## bare W(110), MoCl5 adsorbed on a full inhibitor layer of acetic acid (bound by AcOH → C2H3O2* + ½ H2; 7.4 per nm²), less one molecule per cell,, 1.48 nm² cell
r2SCAN+rVV10 results
remark: not checked against measurements; the adsorbed precursor is ionized, so this holds only at about one per cell
ΔE<sub>ads</sub> for the molecularly adsorbed state (negative = stable): -2.07 eV

## bare TiN(100), MoO2Cl2 adsorbed on a full inhibitor layer of trimethoxy(phenyl)silane (bound by SiPh(OMe)3 → SiC8H11O2* + CH3O*; 1.1 per nm²), less one molecule per cell,, 1.78 nm² cell
optB88-vdW//r2SCAN+rVV10 results
remark: not checked against measurements
ΔE<sub>ads</sub> for the molecularly adsorbed state (negative = stable): -4.64 eV

## amorphous Si3N4 with 4.3 NH2 and 4.3 NH per nm², tetrakis(tert-butoxo)hafnium adsorbed on a full inhibitor layer of acetylacetone (enol) (bound by Hacac + NH2* → C5H7O2* + NH3; 3.4 per nm²), 1.16 nm² cell
HSE06-D3(BJ)//r2SCAN+rVV10 results
remark: not checked against measurements; crowded by its periodic images; one patch of a glass that a learned potential made; the slab has a lower form
ΔE<sub>ads</sub> for the molecularly adsorbed state (negative = stable): -1.00 eV

## hydroxylated (-111) surface of monoclinic ZrO<sub>2</sub>, with 4.5 bridging OH groups per nm², tetrakis(dimethylamido)hafnium adsorbed, 1.33 nm² periodic slab model
HSE06-D3(BJ)//r2SCAN+rVV10 results
remark: not checked against measurements; includes a rearrangement of the surface
ΔE<sub>ads</sub> for the molecularly adsorbed state (negative = stable): -3.18 eV